Relaxed structures from a DFT study of O on Si's site at the Lomer edge dislocation in Si (Fd-3m)

They can include metastable forms and reference structures, such as a clean host or a free molecule. Learned potentials proposed many of the starting structures, and made any amorphous part.

The defect in the dipole's cell (OSi559, charge +2, net moment 0.5 μB), relaxed in r2SCAN:
560
Lattice="19.118 -19.3038 -1.9265 19.1181 19.3038 1.9234 0 0 15.3992" pbc="T T T"
Si 12.071 -11.634 -0.073
Si 19.197 -17.25 0
Si 21.212 -15.864 -0.002
Si 17.388 -15.843 0
Si 15.894 -11.672 0.003
Si 19.622 -11.738 -0.003
Si 23.465 -11.729 -0.002
Si 25.446 -10.364 0
Si 14.008 -10.346 -0.048
Si 17.782 -10.31 -0.002
Si 21.547 -10.342 -0.002
Si 8.271 -6.469 -0.012
Si 12.11 -6.468 -0.012
Si 15.819 -6.308 -0.011
Si 19.53 -6.187 -0.003
Si 23.399 -6.158 0
Si 27.351 -6.03 0.003
Si 31.274 -6.031 0.003
Si 10.192 -5.232 -0.01
Si 6.489 -5.019 -0.007
Si 13.896 -5.017 -0.009
Si 17.577 -4.812 -0.006
Si 21.397 -4.799 -0.001
Si 25.293 -4.731 0.002
Si 33.332 -4.732 0.002
Si 29.313 -4.568 0.007
Si 8.999 -1.237 -0.007
Si 11.381 -1.237 -0.006
Si 5.405 -0.76 -0.004
Si 14.975 -0.759 -0.006
Si 1.534 -0.706 -0.002
Si 18.851 -0.705 -0.005
Si 22.73 -0.662 -0.003
Si 35.896 -0.662 -0.003
Si 26.657 -0.55 0.003
Si 31.971 -0.55 0.003
Si 18.848 -18.592 1.926
Si 17.582 -14.485 1.924
Si 21.394 -14.493 1.923
Si 19.531 -13.103 1.924
Si 23.394 -13.13 1.924
Si 15.829 -12.992 1.923
Si 10.192 -9.02 1.904
Si 14.025 -9.041 1.881
Si 17.782 -8.976 1.921
Si 21.549 -8.949 1.923
Si 25.448 -8.929 1.926
Si 29.312 -8.923 1.926
Si 8.265 -7.751 1.908
Si 12.123 -7.75 1.908
Si 15.875 -7.641 1.9
Si 19.627 -7.554 1.922
Si 23.469 -7.562 1.925
Si 27.375 -7.479 1.928
Si 10.19 -3.988 1.916
Si 6.581 -3.717 1.917
Si 13.799 -3.716 1.915
Si 17.382 -3.456 1.918
Si 21.217 -3.428 1.922
Si 25.166 -3.335 1.928
Si 33.46 -3.336 1.928
Si 29.314 -3.109 1.933
Si 8.502 -2.472 1.918
Si 11.878 -2.471 1.918
Si 4.983 -2.094 1.921
Si 15.399 -2.091 1.919
Si 19.199 -2.048 1.922
Si 23.063 -2.013 1.925
Si 35.563 -2.014 1.925
Si 27.066 -1.891 1.936
Si 31.561 -1.89 1.936
Si 7.936 1.9 1.922
Si 12.446 1.9 1.922
Si 3.935 2.024 1.924
Si 16.448 2.023 1.923
Si 20.308 2.052 1.924
Si 24.105 2.093 1.932
Si 34.522 2.095 1.931
Si 10.19 3.116 1.924
Si 6.04 3.348 1.924
Si 14.343 3.346 1.924
Si 18.294 3.437 1.925
Si 22.122 3.458 1.926
Si 25.704 3.715 1.937
Si 32.925 3.716 1.935
Si 29.314 3.958 1.894
Si 8.255 7.488 1.926
Si 12.131 7.487 1.926
Si 16.039 7.572 1.925
Si 19.883 7.563 1.923
Si 23.611 7.63 1.928
Si 27.435 7.669 1.851
Si 10.193 8.931 1.927
Si 14.057 8.938 1.926
Si 17.957 8.958 1.925
Si 21.723 8.992 1.925
Si 25.5 8.956 1.876
Si 29.313 9.002 1.899
Si 23.682 12.994 1.915
Si 16.108 13.144 1.927
Si 19.974 13.114 1.923
Si 18.108 14.503 1.925
Si 21.927 14.488 1.921
Si 27.619 2.459 1.973
Si 31.01 2.459 1.974
Si 19.201 -17.249 3.85
Si 21.215 -15.863 3.848
Si 17.391 -15.841 3.849
Si 15.897 -11.675 3.844
Si 19.63 -11.734 3.848
Si 23.468 -11.727 3.85
Si 12.126 -11.553 3.82
Si 10.195 -10.29 3.835
Si 14.051 -10.292 3.828
Si 17.785 -10.313 3.845
Si 8.271 -6.475 3.835
Si 12.111 -6.474 3.834
Si 15.81 -6.323 3.83
Si 19.529 -6.187 3.846
Si 10.192 -5.238 3.838
Si 6.49 -5.022 3.84
Si 13.894 -5.02 3.838
Si 17.569 -4.821 3.839
Si 21.396 -4.798 3.849
Si 8.999 -1.24 3.843
Si 11.38 -1.24 3.844
Si 5.41 -0.762 3.847
Si 14.971 -0.761 3.844
Si 1.541 -0.709 3.85
Si 18.843 -0.708 3.847
Si 7.542 0.55 3.847
Si 12.839 0.55 3.846
Si 3.601 0.671 3.849
Si 16.783 0.671 3.848
Si 10.192 4.577 3.849
Si 6.168 4.746 3.849
Si 14.216 4.744 3.849
Si 18.11 4.809 3.849
Si 21.925 4.815 3.85
Si 29.314 5.236 3.801
Si 23.68 6.311 3.848
Si 27.396 6.465 3.821
Si 31.233 6.465 3.821
Si 21.723 10.326 3.847
Si 25.478 10.261 3.805
Si 17.956 10.351 3.849
Si 19.878 11.748 3.849
Si 23.63 11.661 3.826
Si 22.118 15.845 3.845
Si 18.288 15.874 3.849
Si 20.305 17.254 3.848
Si 25.448 -10.362 3.852
Si 21.553 -10.337 3.85
Si 23.397 -6.16 3.851
Si 27.351 -6.032 3.854
Si 31.275 -6.032 3.854
Si 25.291 -4.734 3.855
Si 33.334 -4.735 3.855
Si 29.313 -4.57 3.857
Si 22.72 -0.666 3.853
Si 35.905 -0.666 3.852
Si 26.661 -0.552 3.864
Si 31.968 -0.552 3.864
Si 20.659 0.711 3.85
Si 24.533 0.763 3.857
Si 34.097 0.764 3.856
Si 28.124 1.228 3.892
Si 30.506 1.228 3.893
Si 25.606 5.022 3.853
Si 33.021 5.023 3.852
Si 8.23 6.041 3.851
Si 12.154 6.04 3.851
Si 16.109 6.171 3.851
Si 19.975 6.198 3.85
Si 14.058 10.373 3.852
Si 16.036 11.739 3.852
Si 12.13 11.824 3.854
Si 29.314 3.98 5.717
Si 27.38 7.751 5.744
Si 18.848 -18.593 5.774
Si 17.581 -14.484 5.772
Si 21.395 -14.493 5.773
Si 19.531 -13.103 5.773
Si 23.394 -13.131 5.774
Si 15.832 -12.986 5.77
Si 10.193 -9.007 5.759
Si 14.042 -9.014 5.76
Si 17.782 -8.977 5.77
Si 21.553 -8.945 5.777
Si 25.449 -8.926 5.778
Si 29.312 -8.92 5.779
Si 8.262 -7.743 5.764
Si 12.126 -7.742 5.763
Si 15.889 -7.623 5.766
Si 19.628 -7.553 5.773
Si 23.473 -7.555 5.781
Si 27.376 -7.475 5.782
Si 10.19 -3.992 5.764
Si 6.582 -3.721 5.767
Si 13.798 -3.72 5.765
Si 17.378 -3.462 5.765
Si 21.213 -3.43 5.775
Si 25.163 -3.339 5.783
Si 33.463 -3.34 5.783
Si 29.314 -3.109 5.783
Si 8.503 -2.475 5.767
Si 11.877 -2.474 5.767
Si 4.985 -2.096 5.771
Si 15.397 -2.094 5.769
Si 19.194 -2.053 5.771
Si 23.058 -2.017 5.778
Si 35.567 -2.017 5.778
Si 27.061 -1.898 5.787
Si 31.567 -1.898 5.788
Si 7.937 1.9 5.772
Si 12.445 1.899 5.772
Si 3.938 2.024 5.774
Si 16.446 2.023 5.772
Si 20.305 2.053 5.774
Si 24.104 2.099 5.777
Si 34.524 2.101 5.776
Si 27.621 2.477 5.801
Si 31.007 2.477 5.801
Si 10.19 3.116 5.774
Si 6.042 3.348 5.774
Si 14.341 3.346 5.774
Si 18.291 3.438 5.774
Si 22.119 3.46 5.775
Si 25.702 3.723 5.779
Si 32.927 3.723 5.778
Si 8.256 7.489 5.777
Si 12.13 7.488 5.777
Si 16.036 7.574 5.776
Si 19.876 7.567 5.775
Si 23.609 7.627 5.769
Si 10.193 8.933 5.779
Si 14.056 8.94 5.778
Si 17.952 8.963 5.777
Si 21.72 8.989 5.771
Si 25.457 9.011 5.753
Si 23.691 12.979 5.756
Si 16.11 13.142 5.777
Si 19.975 13.114 5.773
Si 18.11 14.504 5.775
Si 21.935 14.479 5.765
Si 29.314 5.256 7.61
Si 19.196 -17.249 7.699
Si 21.211 -15.864 7.698
Si 17.386 -15.841 7.697
Si 15.893 -11.675 7.695
Si 19.624 -11.737 7.699
Si 23.466 -11.729 7.7
Si 12.108 -11.566 7.678
Si 25.447 -10.364 7.702
Si 10.196 -10.283 7.687
Si 14.041 -10.302 7.689
Si 17.782 -10.313 7.696
Si 21.549 -10.341 7.7
Si 8.271 -6.47 7.691
Si 12.111 -6.469 7.69
Si 15.82 -6.308 7.692
Si 19.531 -6.186 7.698
Si 23.403 -6.15 7.71
Si 27.353 -6.024 7.708
Si 31.273 -6.025 7.709
Si 10.192 -5.233 7.692
Si 6.488 -5.019 7.694
Si 13.896 -5.017 7.692
Si 17.577 -4.811 7.695
Si 21.398 -4.796 7.703
Si 25.299 -4.717 7.718
Si 33.326 -4.719 7.719
Si 29.313 -4.559 7.713
Si 8.999 -1.24 7.692
Si 11.38 -1.241 7.692
Si 5.409 -0.763 7.696
Si 14.971 -0.761 7.694
Si 1.541 -0.71 7.698
Si 18.843 -0.709 7.696
Si 22.723 -0.663 7.702
Si 35.903 -0.663 7.702
Si 26.667 -0.539 7.708
Si 31.962 -0.539 7.708
Si 7.542 0.55 7.696
Si 12.839 0.549 7.696
Si 3.601 0.671 7.698
Si 16.784 0.671 7.697
Si 20.66 0.71 7.698
Si 24.535 0.769 7.702
Si 34.095 0.77 7.701
Si 28.124 1.246 7.727
Si 30.505 1.246 7.728
Si 10.192 4.577 7.699
Si 6.168 4.745 7.699
Si 14.216 4.744 7.699
Si 18.11 4.808 7.699
Si 21.925 4.817 7.698
Si 25.603 5.032 7.695
Si 33.024 5.033 7.695
Si 8.23 6.041 7.701
Si 12.154 6.04 7.701
Si 16.109 6.171 7.701
Si 19.975 6.198 7.699
Si 23.677 6.316 7.695
Si 27.392 6.476 7.67
Si 31.238 6.476 7.67
Si 21.722 10.324 7.697
Si 25.462 10.288 7.685
Si 14.057 10.376 7.705
Si 17.952 10.355 7.704
Si 16.032 11.746 7.708
Si 19.876 11.748 7.7
Si 23.617 11.679 7.693
Si 12.13 11.828 7.708
Si 22.122 15.839 7.692
Si 18.292 15.871 7.702
Si 20.311 17.249 7.696
Si 29.315 4.01 9.527
Si 18.832 -18.59 9.624
Si 17.57 -14.487 9.624
Si 21.387 -14.495 9.624
Si 19.524 -13.106 9.625
Si 23.39 -13.132 9.624
Si 15.829 -12.984 9.623
Si 10.193 -9.009 9.615
Si 14.041 -9.016 9.612
Si 17.782 -8.976 9.62
Si 21.551 -8.949 9.624
Si 25.449 -8.928 9.627
Si 29.312 -8.922 9.627
Si 8.262 -7.744 9.617
Si 12.126 -7.743 9.616
Si 15.888 -7.624 9.617
Si 19.628 -7.555 9.622
Si 23.47 -7.562 9.627
Si 27.376 -7.477 9.629
Si 10.19 -3.987 9.616
Si 6.581 -3.716 9.619
Si 13.8 -3.715 9.617
Si 17.385 -3.454 9.62
Si 21.22 -3.424 9.627
Si 25.181 -3.307 9.648
Si 33.445 -3.308 9.649
Si 29.314 -3.087 9.638
Si 8.502 -2.471 9.619
Si 11.878 -2.471 9.619
Si 4.982 -2.093 9.622
Si 15.401 -2.09 9.62
Si 19.201 -2.046 9.624
Si 23.066 -2.007 9.632
Si 35.559 -2.007 9.631
Si 7.935 1.899 9.622
Si 12.446 1.899 9.621
Si 3.935 2.024 9.623
Si 16.449 2.023 9.622
Si 20.31 2.053 9.623
Si 24.111 2.102 9.624
Si 34.517 2.104 9.623
Si 27.625 2.507 9.634
Si 31.004 2.507 9.634
Si 10.19 3.116 9.624
Si 6.04 3.347 9.623
Si 14.343 3.346 9.624
Si 18.295 3.437 9.624
Si 22.124 3.46 9.623
Si 25.699 3.736 9.622
Si 32.93 3.736 9.621
Si 8.255 7.488 9.627
Si 12.13 7.487 9.627
Si 16.038 7.573 9.626
Si 19.881 7.564 9.625
Si 23.613 7.627 9.619
Si 27.399 7.738 9.602
Si 10.193 8.931 9.629
Si 14.057 8.939 9.628
Si 17.956 8.96 9.627
Si 21.724 8.989 9.623
Si 25.467 9 9.614
Si 23.682 12.993 9.618
Si 19.973 13.115 9.625
Si 16.103 13.152 9.637
Si 18.107 14.506 9.629
Si 21.927 14.489 9.622
Si 27.083 -1.843 9.657
Si 31.544 -1.843 9.657
Si 29.316 5.234 11.422
Si 19.134 -17.241 11.549
Si 21.176 -15.863 11.548
Si 17.304 -15.834 11.549
Si 15.898 -11.673 11.546
Si 19.626 -11.737 11.547
Si 23.467 -11.729 11.548
Si 12.117 -11.569 11.527
Si 10.195 -10.293 11.538
Si 14.043 -10.302 11.539
Si 17.786 -10.311 11.545
Si 21.55 -10.341 11.548
Si 8.27 -6.467 11.54
Si 12.112 -6.467 11.539
Si 15.819 -6.309 11.541
Si 19.53 -6.187 11.546
Si 10.192 -5.232 11.541
Si 6.488 -5.018 11.544
Si 13.896 -5.016 11.542
Si 17.576 -4.813 11.544
Si 21.397 -4.799 11.549
Si 8.999 -1.236 11.543
Si 11.381 -1.237 11.543
Si 5.404 -0.76 11.548
Si 14.976 -0.758 11.545
Si 18.855 -0.703 11.549
Si 7.538 0.551 11.547
Si 12.843 0.551 11.546
Si 3.593 0.672 11.548
Si 16.792 0.672 11.547
Si 20.676 0.714 11.549
Si 34.072 0.778 11.55
Si 10.192 4.577 11.549
Si 6.165 4.745 11.549
Si 14.22 4.743 11.549
Si 18.117 4.807 11.55
Si 21.937 4.814 11.549
Si 25.61 5.038 11.543
Si 33.018 5.039 11.542
Si 23.68 6.318 11.548
Si 27.407 6.457 11.538
Si 31.224 6.458 11.537
Si 21.722 10.325 11.546
Si 25.462 10.286 11.537
Si 19.877 11.746 11.549
Si 23.617 11.677 11.543
Si 22.115 15.847 11.547
Si 20.303 17.256 11.55
Si 25.447 -10.364 11.55
Si 23.398 -6.158 11.55
Si 27.352 -6.028 11.554
Si 31.273 -6.028 11.554
Si 25.292 -4.731 11.554
Si 33.333 -4.732 11.554
Si 29.313 -4.561 11.555
Si 1.53 -0.704 11.551
Si 22.739 -0.655 11.556
Si 35.887 -0.655 11.556
Si 26.705 -0.465 11.596
Si 31.924 -0.465 11.596
Si 24.557 0.777 11.552
Si 28.14 1.388 11.626
Si 30.488 1.388 11.627
Si 8.228 6.04 11.551
Si 12.156 6.039 11.551
Si 16.113 6.169 11.551
Si 19.982 6.195 11.551
Si 14.057 10.374 11.553
Si 17.955 10.351 11.551
Si 16.036 11.739 11.554
Si 12.13 11.827 11.556
Si 18.285 15.878 11.554
Si 18.836 -18.592 13.475
Si 17.572 -14.489 13.473
Si 21.388 -14.495 13.472
Si 19.526 -13.107 13.47
Si 23.391 -13.132 13.472
Si 15.844 -12.973 13.479
Si 10.193 -9.01 13.459
Si 14.041 -9.015 13.459
Si 17.783 -8.976 13.47
Si 21.551 -8.949 13.473
Si 25.449 -8.929 13.475
Si 29.312 -8.922 13.476
Si 8.262 -7.744 13.463
Si 12.125 -7.743 13.462
Si 15.888 -7.624 13.466
Si 19.628 -7.554 13.471
Si 23.47 -7.562 13.475
Si 27.376 -7.477 13.477
Si 10.19 -3.987 13.466
Si 6.582 -3.716 13.468
Si 13.799 -3.715 13.466
Si 17.383 -3.455 13.468
Si 21.216 -3.429 13.473
Si 25.168 -3.331 13.474
Si 33.459 -3.332 13.475
Si 29.314 -3.104 13.483
Si 8.502 -2.47 13.468
Si 11.878 -2.47 13.468
Si 4.982 -2.094 13.472
Si 15.4 -2.091 13.469
Si 19.2 -2.049 13.472
Si 23.062 -2.016 13.475
Si 35.563 -2.016 13.475
Si 27.068 -1.884 13.479
Si 31.559 -1.883 13.479
Si 7.928 1.901 13.472
Si 12.453 1.901 13.471
Si 3.91 2.027 13.473
Si 16.473 2.026 13.472
Si 20.37 2.061 13.474
Si 24.242 2.115 13.478
Si 34.385 2.115 13.477
Si 10.19 3.117 13.473
Si 6.027 3.348 13.473
Si 14.355 3.346 13.474
Si 18.328 3.438 13.474
Si 22.204 3.467 13.475
Si 25.827 3.795 13.498
Si 32.801 3.796 13.497
Si 8.256 7.488 13.476
Si 12.13 7.487 13.476
Si 16.037 7.572 13.475
Si 19.879 7.564 13.474
Si 23.608 7.629 13.471
Si 27.391 7.733 13.451
Si 10.193 8.931 13.477
Si 14.056 8.938 13.477
Si 17.955 8.959 13.475
Si 21.72 8.991 13.472
Si 25.465 9 13.463
Si 23.683 12.992 13.467
Si 16.109 13.143 13.477
Si 19.974 13.114 13.473
Si 18.109 14.503 13.476
Si 21.928 14.488 13.471
Si 27.831 2.646 13.614
Si 30.798 2.647 13.613
O 29.312 3.689 13.944
Si 29.314 4.984 15.238
Si 27.451 6.359 15.303
Si 31.178 6.36 15.302
Si 7.539 0.551 15.396
Si 12.842 0.551 15.396
Si 3.595 0.672 15.398
Si 16.79 0.672 15.397
Si 20.671 0.711 15.399
Si 24.548 0.765 15.407
Si 34.082 0.766 15.406
Si 10.192 4.577 15.399
Si 6.165 4.745 15.398
Si 14.219 4.743 15.398
Si 18.115 4.807 15.398
Si 21.934 4.812 15.398
Si 25.581 5.04 15.427
Si 33.046 5.041 15.426
Si 8.228 6.04 15.399
Si 12.155 6.039 15.399
Si 16.112 6.169 15.399
Si 19.981 6.194 15.397
Si 23.664 6.329 15.404
Si 21.722 10.325 15.397
Si 25.462 10.287 15.384
Si 14.057 10.374 15.402
Si 17.955 10.351 15.4
Si 16.035 11.74 15.402
Si 19.876 11.747 15.398
Si 23.617 11.677 15.392
Si 12.13 11.826 15.404
Si 22.117 15.845 15.395
Si 18.289 15.873 15.4
Si 20.305 17.253 15.397
Si 28.127 1.227 15.457
Si 30.501 1.228 15.457
